Calculated properties

1. Ca2Pt2Ag [C2/c]: r2SCAN meta-GGA reflectance (450 nm) 45 %, reflectance (550 nm) 45 %, reflectance (633 nm) 45 %, reflectance (650 nm) 45 %
2. Sc2SbTe [P4/mmm]: r²SCAN+rVV10 reflectance (450 nm) 36 %, reflectance (550 nm) 34 %, reflectance (633 nm) 34 %, reflectance (650 nm) 34 %
3. Cu10MgY [Pmmm]: r2SCAN meta-GGA reflectance (450 nm) 56 %, reflectance (550 nm) 65 %, reflectance (633 nm) 69 %, reflectance (650 nm) 71 %
4. SrTl2 [P63/mmc]: r2SCAN meta-GGA reflectance (450 nm) 60 %, reflectance (550 nm) 70 %, reflectance (633 nm) 68 %, reflectance (650 nm) 68 %
5. Au9Ag2Ba [R-3m]: r2SCAN meta-GGA reflectance (450 nm) 47 %, reflectance (550 nm) 57 %, reflectance (633 nm) 63 %, reflectance (650 nm) 63 %
6. Pt8Ba2P [Amm2]: r2SCAN meta-GGA reflectance (450 nm) 51 %, reflectance (550 nm) 56 %, reflectance (633 nm) 57 %, reflectance (650 nm) 57 %
7. Ru4Sc5Y [P4/mmm]: r2SCAN meta-GGA reflectance (450 nm) 42 %, reflectance (550 nm) 44 %, reflectance (633 nm) 40 %, reflectance (650 nm) 41 %
8. RhCa2P [R3m]: r²SCAN+rVV10 reflectance (450 nm) 44 %, reflectance (550 nm) 42 %, reflectance (633 nm) 59 %, reflectance (650 nm) 61 %
9. CoZr3 [Cmcm]: r2SCAN meta-GGA reflectance (450 nm) 55 %, reflectance (550 nm) 60 %, reflectance (633 nm) 59 %, reflectance (650 nm) 59 %
10. MgLa3O [Imm2]: r²SCAN+rVV10 reflectance (450 nm) 51 %, reflectance (550 nm) 60 %, reflectance (633 nm) 62 %, reflectance (650 nm) 61 %
11. Mn4Cu3YbO12 [Im-3]: r²SCAN+U reflectance (450 nm) 27 %, reflectance (550 nm) 24 %, reflectance (633 nm) 27 %, reflectance (650 nm) 27 %
12. Pd12W [Im-3]: r2SCAN meta-GGA reflectance (450 nm) 61 %, reflectance (550 nm) 59 %, reflectance (633 nm) 60 %, reflectance (650 nm) 60 %
13. AlCo4 [I4/m]: r2SCAN meta-GGA reflectance (450 nm) 57 %, reflectance (550 nm) 57 %, reflectance (633 nm) 62 %, reflectance (650 nm) 63 %
14. AlGd2Ge2 [C2/c]: r2SCAN meta-GGA reflectance (450 nm) 51 %, reflectance (550 nm) 48 %, reflectance (633 nm) 49 %, reflectance (650 nm) 49 %
15. Pt3Si4 [C2/m]: r2SCAN meta-GGA reflectance (450 nm) 38 %, reflectance (550 nm) 45 %, reflectance (633 nm) 52 %, reflectance (650 nm) 53 %
16. ScCo4Cu [F-43m]: r2SCAN meta-GGA reflectance (450 nm) 53 %, reflectance (550 nm) 61 %, reflectance (633 nm) 66 %, reflectance (650 nm) 68 %
17. PrLiGe2 [Pnma]: r2SCAN meta-GGA reflectance (450 nm) 46 %, reflectance (550 nm) 45 %, reflectance (633 nm) 45 %, reflectance (650 nm) 45 %
18. ZrHf2P [Cmcm]: r2SCAN meta-GGA reflectance (450 nm) 46 %, reflectance (550 nm) 52 %, reflectance (633 nm) 54 %, reflectance (650 nm) 55 %
19. Co4SmB [P6/mmm]: r2SCAN meta-GGA reflectance (450 nm) 54 %, reflectance (550 nm) 57 %, reflectance (633 nm) 60 %, reflectance (650 nm) 61 %
20. Al4Cu2La3 [C2/m]: r2SCAN meta-GGA reflectance (450 nm) 57 %, reflectance (550 nm) 57 %, reflectance (633 nm) 58 %, reflectance (650 nm) 58 %
21. FeRhAl2 [P4/mmm]: r2SCAN meta-GGA reflectance (450 nm) 42 %, reflectance (550 nm) 55 %, reflectance (633 nm) 63 %, reflectance (650 nm) 63 %
22. Nb5GaB2 [I4/mcm]: r2SCAN meta-GGA reflectance (450 nm) 48 %, reflectance (550 nm) 51 %, reflectance (633 nm) 55 %, reflectance (650 nm) 55 %
23. NiVB [Cmcm]: r2SCAN meta-GGA reflectance (450 nm) 59 %, reflectance (550 nm) 57 %, reflectance (633 nm) 56 %, reflectance (650 nm) 57 %
24. Ni2ZrGe3 [I4/mmm]: r2SCAN meta-GGA reflectance (450 nm) 55 %, reflectance (550 nm) 53 %, reflectance (633 nm) 56 %, reflectance (650 nm) 57 %